First-principles data

bixbyite In2O3 in Ia-3, Ag on In's site, charge -1, spin 1/2, on the In site with 6 O at a mean 2.19 Å, about C2 symmetry, nucleus: In with 6 O at 2.15 to 2.19 Å, 3.75 Å from the atom with the most spin, mean of 2 alike by HSE06 (remark: the isotropic part lacks core polarization) => Fermi contact hyperfine parameter a of ¹¹⁵In -14.2 MHz, b(¹¹⁵In) (A∥ = a + 2b) 1.59 MHz